Calculated properties

formula & space group & case & functional & result \\
\hline
Rb$_{2}$MoO$_{3}$(SeO$_{3}$) & Pnma & calculated at 300 K & r²SCAN & median relaxation time τ of the heat carriers 1.8 ps \\
RbGaCr$_{2}$O$_{8}$ & C2/m & calculated at 300 K & r²SCAN & median relaxation time τ of the heat carriers in the direction of maximum thermal conductivity 1.4 ps \\
CuB2S4O16 & #2 & at 300 K & r²SCAN & κ-weighted median phonon lifetime for transport along the least conductive direction 6.1 ps \\
Na$_{2}$Ni(SeO$_{4}$)$_{2}$·2H$_{2}$O & P$\bar{1}$ & calculated at 300 K & r²SCAN+U & median relaxation time τ of the heat carriers 4.2 ps \\
Cs$_{2}$Al$_{2}$O(PO$_{4}$)$_{2}$ & P$\bar{1}$ & calculated at 300 K & r²SCAN & median relaxation time τ of the heat carriers in the direction of maximum thermal conductivity 1.1 ps \\
CsMn(CN)3 & Fm-3m & at 600 K & r²SCAN & median relaxation time τ of the heat carriers 0.78 ps \\
K$_{2}$Al$_{2}$Sb$_{2}$O$_{7}$ & P$\bar{3}$m1 & calculated at 300 K & r²SCAN & median relaxation time τ of the heat carriers in the direction of maximum thermal conductivity 2.0 ps \\
CsFeMo2O8 & #147 & at 300 K & r²SCAN+U & median relaxation time τ of the heat carriers in the direction of maximum thermal conductivity 1.7 ps \\
LiH$_{2}$C$_{5}$O$_{4}$ & P$\bar{1}$ & calculated at 300 K & r²SCAN & median relaxation time τ of the heat carriers in the direction of maximum thermal conductivity 4.5 ps \\
copper metaphosphate (CuP$_{2}$O$_{6}$) & C2/c & calculated at 300 K & r²SCAN & κ-weighted median phonon lifetime for transport along the least conductive direction 2.4 ps \\
BaH2SiP4O14 & P-1 & at 600 K & r²SCAN & median relaxation time τ of the heat carriers in the direction of maximum thermal conductivity 0.92 ps \\